Calculated properties

- BiGaO3 (Pnma): r²SCAN+U+rVV10, without spin-orbit coupling, averaged at 300 K, over all directions avg. m<sub>h</sub>* 1.39 mₑ
- n = 3 Ruddlesden–Popper Sr<sub>4</sub>Ti<sub>3</sub>O<sub>10</sub>: r²SCAN, without spin-orbit coupling, averaged at 300 K, over all directions avg. m<sub>h</sub>* 2.53 mₑ
- ZnTiNb<sub>2</sub>O<sub>8</sub> (No. 3): r²SCAN+rVV10, averaged at 300 K avg. m<sub>h</sub>* 3.69 mₑ
- HgBeS2 (I-42d): r²SCAN, averaged at 300 K, over all directions avg. m<sub>h</sub>* 0.90 mₑ
- Be<sub>16</sub>Si<sub>16</sub>BiAs<sub>31</sub> (No. 5): r²SCAN, without spin-orbit coupling, averaged at 300 K, over all directions avg. m<sub>h</sub>* 0.37 mₑ
- ordered Mg<sub>0.25</sub>Cd<sub>0.5</sub>Zn<sub>0.25</sub>Te (No. 82): a calculation of effective masses (r²SCAN on HSE06's structure, without spin-orbit coupling) avg. m<sub>h</sub>* 0.69 mₑ, lowest hole effective mass in any crystal direction 0.68 mₑ, maximum eigenvalue of the hole effective-mass tensor 0.69 mₑ, DOS effective mass m<sub>d</sub>* for holes 1.91 mₑ, separation ΔE between the top valence band and the next lower band at the hole band edge 0.00 eV, smallest separation ΔE<sub>min</sub> to the next band for near-edge hole states 0.00 eV
- Ho<sub>5</sub>V<sub>2</sub>O<sub>12</sub> (No. 12): r²SCAN+rVV10, without spin-orbit coupling, averaged at 300 K, over all directions avg. m<sub>h</sub>* 2.40 mₑ
- CdZn3O4 (P3m1): r²SCAN, averaged at 300 K, over all directions avg. m<sub>h</sub>* 2.55 mₑ
- Sc<sub>4</sub>C<sub>3</sub> (No. 220): r²SCAN, averaged at 300 K, over all directions avg. m<sub>h</sub>* 0.21 mₑ
- CsGdHgTe<sub>3</sub> (No. 63): r²SCAN+rVV10, without spin-orbit coupling, averaged at 300 K, over all directions avg. m<sub>h</sub>* 0.47 mₑ
- Na<sub>2</sub>Cd(SO<sub>4</sub>)<sub>2</sub> (sodium cadmium sulfate) (No. 15): r²SCAN+rVV10, averaged at 300 K avg. m<sub>h</sub>* 3.22 mₑ
- Nb<sub>2</sub>MoO<sub>6</sub> (No. 136): r²SCAN+rVV10, averaged at 300 K avg. m<sub>h</sub>* 1.25 mₑ
- ZnBe<sub>2</sub>Se<sub>3</sub> (No. 43): r²SCAN+rVV10, averaged at 300 K avg. m<sub>h</sub>* 0.63 mₑ
- BaLa2O4 (Fd-3m): r²SCAN+rVV10, averaged at 300 K avg. m<sub>h</sub>* 1.71 mₑ
- spinel zinc gallate: r²SCAN, without spin-orbit coupling, averaged at 300 K, over all directions avg. m<sub>h</sub>* 2.07 mₑ
- Zn<sub>3</sub>Ta<sub>2</sub>O<sub>8</sub> (No. 15): r²SCAN+rVV10, averaged at 300 K avg. m<sub>h</sub>* 4.90 mₑ
- olivine-type calcium thiosilicate: r²SCAN, averaged at 300 K, over all directions avg. m<sub>h</sub>* 1.71 mₑ
- KTbS<sub>2</sub> (No. 166): r²SCAN, averaged at 300 K, over all directions avg. m<sub>h</sub>* 0.85 mₑ
- chalcopyrite copper aluminum ditelluride: r²SCAN+rVV10, without spin-orbit coupling, averaged at 300 K, over all directions avg. m<sub>h</sub>* 0.56 mₑ
- AgAlTeS (Cc): r²SCAN+rVV10, without spin-orbit coupling, averaged at 300 K, over all directions avg. m<sub>h</sub>* 0.67 mₑ
- Bi<sub>3</sub>InTa<sub>4</sub>O<sub>16</sub> (No. 3): r²SCAN+rVV10, without spin-orbit coupling, averaged at 300 K, over all directions avg. m<sub>h</sub>* 2.84 mₑ
- BaCdPF (No. 129): r²SCAN+rVV10, without spin-orbit coupling, averaged at 300 K, over all directions avg. m<sub>h</sub>* 0.62 mₑ
- NaNbO2 (P63/mmc): r²SCAN, averaged at 300 K, over all directions avg. m<sub>h</sub>* 0.73 mₑ
- stannite CZTS: r²SCAN+rVV10, averaged at 300 K avg. m<sub>h</sub>* 0.74 mₑ
- BiGa<sub>2</sub>S<sub>4</sub> (No. 126): r²SCAN+rVV10, without spin-orbit coupling, averaged at 300 K, over all directions avg. m<sub>h</sub>* 2.26 mₑ
- Cu<sub>2</sub>ZnSiTe<sub>2</sub>S<sub>2</sub> (No. 42): r²SCAN, averaged at 300 K, over all directions avg. m<sub>h</sub>* 0.51 mₑ
- TlCrO3 (Pnma): r²SCAN+U+rVV10, without spin-orbit coupling, averaged at 300 K, over all directions avg. m<sub>h</sub>* 3.13 mₑ
- SnTeS (P21/c): r²SCAN+rVV10, without spin-orbit coupling, averaged at 300 K, over all directions avg. m<sub>h</sub>* 0.97 mₑ
- Ti<sub>3</sub>GeO<sub>8</sub> (No. 21): a calculation of effective masses (r²SCAN on HSE06's structure, without spin-orbit coupling) avg. m<sub>h</sub>* 3.27 mₑ, lowest hole effective mass in any crystal direction 2.94 mₑ, maximum eigenvalue of the hole effective-mass tensor 3.49 mₑ, DOS effective mass m<sub>d</sub>* for holes 5.75 mₑ, separation ΔE between the top valence band and the next lower band at the hole band edge 0.21 eV, smallest separation ΔE<sub>min</sub> to the next band for near-edge hole states 0.08 eV
- double perovskite Ba<sub>2</sub>DySbO<sub>6</sub>: r²SCAN, averaged at 300 K, over all directions avg. m<sub>h</sub>* 2.23 mₑ
- Tl<sub>3</sub>TaSe<sub>2</sub>S<sub>2</sub> (No. 42): r²SCAN+rVV10, averaged at 300 K avg. m<sub>h</sub>* 0.65 mₑ
- BaZn<sub>2</sub>O<sub>3</sub> (No. 71): r²SCAN+rVV10, averaged at 300 K avg. m<sub>h</sub>* 1.05 mₑ